{"compound": "rhombohedral Ni₂MgAsO₆", "space_group": "R3, rhombohedral", "system": "point defect Si_As, on 1 of 4 sublattice sites", "method": "OFR2", "electronic DOS in a window of about ±0.4 eV centered on the Fermi energy [states/eV per atom]": 0.201, "near-EF spin polarization [%]": 94.96, "total magnetization of the cell [Bohr magnetons]": 11, "max. atomic spin moment ms [Bohr magnetons]": 1.381}
{"compound": "orthorhombic Al₄Cu₂Ag", "space_group": "Fmm2, orthorhombic", "method": "HSE12s", "electronic DOS in a window of about ±0.4 eV centered on the Fermi energy [states/eV per atom]": 0.300}
{"compound": "SrPtAs", "space_group": "I41md", "system": "(100) surface, 12.8 Å film", "method": "TM", "WF [eV]": 3.28}
{"compound": "BaBiAgSSe2", "space_group": "Cmcm", "method": "DFT (PBEsol)", "mean atomic volume [Å³ per atom]": 25.7}
{"compound": "tetragonal Rh₂LaP₂", "space_group": "P4/nmm, tetragonal", "system": "(1 0 0) surface plane, film thickness 10.4 Å", "method": "hybrid DFT (HSE06)", "computed band gap [eV]": 0.00}
{"compound": "NbPt6Ni2", "system": "(100) film, about 11 Å thick (on the ordered crystal's own axes)", "method": "MS-B86bl", "WF [eV]": 5.00}
{"compound": "monoclinic InAl₃Sc₄Y₂N₁₀", "space_group": "C2/m, monoclinic", "method": "DFT (r2SCAN)", "ρ [g/cm³]": 5.088, "mean nearest-neighbor separation [Å]": 2.159, "a [Å]": 5.445, "cell length b [Å]": 15.95, "cell length c [Å]": 5.494, "lattice angle β of the conventional cell [°]": 108.5}
{"compound": "cubic Sn₂Ca₆O", "space_group": "Fm3̄m, cubic", "system": "point defect Pb_Sn, on 1 of 8 sublattice sites", "method": "DFT (PBEsol)", "energy of substitution [eV]": 0.31}
{"compound": "tetragonal NiPd₃PtFe₅", "space_group": "P4mm, tetragonal", "system": "(1 1 0) surface plane, film thickness 5.6 Å", "method": "hybrid DFT (HSE06)", "magnetization M [Bohr magnetons per atom]": 1.90}
{"compound": "monoclinic PtSeTe", "space_group": "P2₁/m, monoclinic", "method": "DFT (LDA)", "electronic DOS in a window of about ±0.4 eV centered on the Fermi energy [states/eV per atom]": 0.351}
{"compound": "CdZnO2", "space_group": "Pna21", "system": "(010) surface, 3.4 Å film", "method": "hybrid DFT (HSE06)", "ionization potential [eV]": 7.03}
{"compound": "orthorhombic NpI₃", "space_group": "Cmcm, orthorhombic", "system": "free-standing 2D crystal, layer count 2", "method": "HSE06+D3(BJ)", "computed band gap [eV]": 2.58}
{"compound": "orthorhombic ZrAgScS₄", "space_group": "Imma, orthorhombic", "method": "hybrid DFT (HSE06)", "computed band gap [eV]": 1.43}
{"compound": "monoclinic Nb₂PbLi₅O₈", "space_group": "P2, monoclinic", "system": "dopant pair: middle", "method": "DFT (PBEsol)", "computed maximum bandgap in the neighbourhood of the Fermi energy [eV]": 1.999, "computed energy of the lowest unoccupied state relative to the highest occupied state [eV]": 0.000}
{"compound": "cubic MgO₂", "space_group": "Pa3̄, cubic", "system": "point defect Co_Mg, on 1 of 16 sublattice sites", "method": "DFT (PBEsol)", "remark": "doubtful: two programs disagree under PBEsol", "energy of substitution [eV]": 4.21}
{"compound": "cubic OsK₂Br₆", "space_group": "Fm3̄m, cubic", "system": "point defect V_Br×, 36-atom simulation cell, with respect to the elemental phases", "method": "PET-OMat-S (machine-learned potential)", "energy of formation [eV]": 1.73}
{"compound": "rhombohedral NbTi₃ZrN₅", "space_group": "R3m, rhombohedral", "system": "point defect Nb_Ti× (site 1 of 3), 40-atom simulation cell", "method": "DFT (r2SCAN)", "remark": "doubtful: the cells may differ in a second way, such as a distortion that only some of them made, so their differences needn't come from the stated change", "max. displacement of host atoms [Å]": 0.130}
{"compound": "orthorhombic Na₄C₄P₃N", "space_group": "Fmm2, orthorhombic", "method": "DFT (r2SCAN)", "average distance between each P atom and its closest neighbour [Å]": 1.578}
{"compound": "orthorhombic ordered MgS₀.₂Se₀.₈", "space_group": "Immm, orthorhombic", "system": "(0 1 0) surface plane, film thickness 5.4 Å", "method": "HLE17", "conduction band minimum below the vacuum level [eV]": 3.59}
{"compound": "rhombohedral GaVO₂", "space_group": "R3̄m, rhombohedral", "system": "(112̄0) surface plane, film thickness 8.3 Å", "method": "r2SCAN+rVV10", "E_surf [J m-2]": 1.19}
{"compound": "monoclinic PdFeSb₄", "space_group": "P2₁/c, monoclinic", "system": "(0 0 1) surface plane, film thickness 6.4 Å", "method": "hybrid DFT (HSE06)", "remark": "doubtful: it includes the strain energy of another functional's geometry", "E_surf [J m-2]": 0.20}
{"compound": "ScCr2Ga4", "space_group": "I4/mmm", "system": "(101) surface, 11.8 Å film", "method": "DFT (r2SCAN)", "remark": "doubtful: the cells may be in different spin or electronic states, so their differences needn't come from the stated change", "max. atomic spin moment ms [Bohr magnetons]": 3.478}
{"compound": "BaCu2O2", "space_group": "I41/amd", "system": "Rh substituting for Cu, 1 in 12", "method": "vdW-DF2", "total magnetization of the cell [Bohr magnetons]": 2, "max. atomic spin moment ms [Bohr magnetons]": 1.248}
{"compound": "monoclinic Bi₂CaO₄", "space_group": "C2/m, monoclinic", "system": "(0 0 1) surface plane, film thickness 6.1 Å", "method": "DFT (PBEsol)", "ionization potential [eV]": 5.52}
{"compound": "orthorhombic AgAu₄Pt", "space_group": "Cmc2₁, orthorhombic", "method": "optPBE-vdW", "computed band gap [eV]": 0.00}
{"compound": "monoclinic VTeSe₄", "space_group": "C2/m, monoclinic", "system": "free-standing 2D crystal, layer count 4", "method": "HSEsol", "magnetization M [Bohr magnetons per atom]": 0.17}
{"compound": "ScSCl", "space_group": "Pmmn", "method": "rev-vdW-DF2", "remark": "doubtful", "average electron effective mass [m₀]": 0.85}
{"compound": "cubic SnSrF₆", "space_group": "Fm3̄m, cubic", "system": "point defect In_Sn, on 1 of 4 sublattice sites", "method": "WC", "total magnetization of the cell [Bohr magnetons]": 1, "max. atomic spin moment ms [Bohr magnetons]": 0.141}
{"compound": "hexagonal TaTi₆SiC₄", "space_group": "P6̄m2, hexagonal", "system": "point defect Sc_Ta, on 1 of 4 sublattice sites", "method": "hybrid DFT (HSE06)", "energy of substitution [eV]": -0.08}
{"compound": "Mn3N2", "space_group": "I4/mmm", "system": "Be substituting for Mn (5-fold site), 1 in 24", "method": "DFT (r2SCAN)", "remark": "doubtful: it includes the strain energy of another functional's geometry", "energy of substitution [eV]": 0.46}
{"compound": "monoclinic BaC₂", "space_group": "C2/c, monoclinic", "system": "(0 1 0) surface plane, film thickness 9.4 Å", "method": "HSEsol", "computed band gap [eV]": 3.12}
{"compound": "tetragonal ordered Rb₀.₈K₀.₂F", "space_group": "I4/m, tetragonal", "system": "(1 1 0) surface plane, film thickness 12.4 Å", "method": "DFT (LDA)", "remark": "doubtful: it includes the strain energy of another functional's geometry", "E_surf [J m-2]": 0.34}